Computed values

DFT-PBEsol run on Ir2Pb5 (space group C2/c) finished: lowest optical phonon at the zone centre (negative if imaginary) = 34.15 cm⁻¹
MS1 run on Se4SnZn2 (space group I-42m) finished: formation energy = -0.52 eV/atom